Calculated properties

At the DFT (r2SCAN) level, the (1 1 0) facet of PrSiP3 (space group No. 33) (terminated by half a plane of P over SiP, Pr, Pr, P, SiP (out of SiP2) and P) shows a surface energy per unit area of 0.67 J/m^2.